Simulation summary

* Ti6Sn2O (P-3m1): PBEsol+DMFT largest local d moment surviving at long times in the paramagnet 0.284 μB, largest instantaneous d-electron local moment 1.668 μB, quasiparticle mass enhancement 1.348
* AlTi2O (P6_3/mmc, no. 194), neutral oxygen vacancy defect, 32-atom cell: PBEsol+DMFT largest local d moment surviving at long times in the paramagnet 0.185 μB, largest instantaneous d-electron local moment 1.625 μB
* VRu2Si (P4/mmm), Cr substituting for V, 1 in 8: PBEsol+DMFT largest local d moment surviving at long times in the paramagnet 3.228 μB, largest instantaneous d-electron local moment 3.517 μB
* Ge2MnTe4 (R-3m, no. 166), tin at the manganese position, 1 in 4: PBEsol+DMFT largest local d moment surviving at long times in the paramagnet 3.658 μB, largest instantaneous d-electron local moment 3.801 μB
* L10 manganese aluminum, niobium at the aluminum position, 25% Nb: PBEsol+DMFT largest local d moment surviving at long times in the paramagnet 2.185 μB, largest instantaneous d-electron local moment 2.778 μB
* NbTi2HfN4 (P4mm, no. 99), tin at the titanium position (site 1 of 2), 1 in 8: PBEsol+DMFT largest local d moment surviving at long times in the paramagnet 0.143 μB, largest instantaneous d-electron local moment 1.606 μB
* L10 CoNi (P4/mmm), (110) surface, 6.9 Å film: PBEsol+DMFT largest local d moment surviving at long times in the paramagnet 1.634 μB, largest instantaneous d-electron local moment 1.873 μB
* (100) Ni5Co4 surface (I4/mmm, no. 139), 3.7 Å film: PBEsol+DMFT largest local d moment surviving at long times in the paramagnet 1.490 μB, largest instantaneous d-electron local moment 1.847 μB, quasiparticle mass enhancement 3.720
* Ni9W4 (R-3m, no. 166): PBEsol+DMFT largest local d moment surviving at long times in the paramagnet 0.150 μB, largest instantaneous d-electron local moment 1.057 μB
* (010) PdCrAs surface (Pnma, no. 62), 5.7 Å film: PBEsol+DMFT largest local d moment surviving at long times in the paramagnet 4.334 μB, largest instantaneous d-electron local moment 4.422 μB
* Cu3AgCo (I4mm, no. 107), cadmium at the copper position (next to 4 Ag, 4 Co and 4 Cu), 1 in 15: PBEsol+DMFT largest local d moment surviving at long times in the paramagnet 1.245 μB, largest instantaneous d-electron local moment 1.698 μB
* Sc3Ru2In3 (P31m): PBEsol+DMFT largest local d moment surviving at long times in the paramagnet 0.119 μB, largest instantaneous d-electron local moment 1.466 μB